Calculated properties

Pt<sub>2</sub>PbSn (P-6m2), (10-10) facet by PET-MAD, on a structure that it relaxed and DFT didn't => carbon adatom adsorption energy E<sub>ad</sub> predicted by an ML potential on its own relaxed structure 3.90 eV, MLIP adsorption energy of CH<sub>3</sub> (MLIP-relaxed structure) 0.47 eV, ΔE<sub>ads</sub>(C) − ΔE<sub>ads</sub>(CH<sub>3</sub>) (MLIP energies, MLIP-relaxed geometry) 3.43 eV
Sr<sub>3</sub>Sc<sub>2</sub>O<sub>6</sub> (I4/mmm) by r²SCAN => net magnetic moment μ 0.00 μ_B/atom
La<sub>2</sub>PtGe (Amm2) by r²SCAN => crystallographic density D<sub>x</sub> 8.56 g cm⁻³, cohesive energy E<sub>c</sub> 5.45 eV per atom, N(E<sub>F</sub>) 0.386 per eV per atom
U3Fe2Si7 (Cmmm), (110) surface by r²SCAN => surface energy 1.57 J/m²
YHgP<sub>3</sub>O<sub>9</sub> (P-6c2) by DD-r2SCANH with spin-orbit coupling => energy by which the lowest direct gap exceeds the band gap with the DD-r2SCANH functional 0.11 eV
Nb<sub>4</sub>CuSiSb<sub>2</sub> (I4/mcm), (110) facet by r²SCAN => surface energy 1.08 J/m²
Y<sub>5</sub>Th<sub>3</sub>Rh<sub>8</sub> (Pm-3m), (110) facet by r2SCAN+rVV10 => surface energy 1.31 J/m²
Pt/Ru(0001) at 25 °C and 100 Pa by VASP (RPBE) => minimum exchange energy with the second layer 0.61 eV, barrier for the reaction of OH with atomic hydrogen 0.60 eV, common logarithm of the cleaning duration in seconds 3.89